DFT results

* CsCl-type RhAl(110) / about 10 Å of melt-quenched TiN / CsCl-type RhAl(110) junction, min. energy over 3 small samples, stack read from bottom to top, orientation relationship: close-packed rows parallel: DFT (r2SCAN) (remark: a learned potential made the glass) net Bader charge on the lower RhAl per unit interface area -0.6 e/nm², total Bader net charge of the TiN divided by cross-sectional area 3.6 e/nm², Q_Bader/A of the upper RhAl -3.0 e/nm²
* CsCl-type RhAl(110) / one sheet of graphene / CsCl-type RhAl(110) junction, listed bottom to top, matched 5:12:5 in surface cells, largest strain 0.6%, twist angles 5° then 5° between close-packed rows of neighbouring layers, using the sheet's zigzag rows: r²SCAN+rVV10 (remark: an idealized interface) net Bader charge on the lower RhAl per unit interface area 0.2 e/nm², net Bader charge per area of the graphene -0.3 e/nm², Q_Bader/A of the upper RhAl 0.2 e/nm²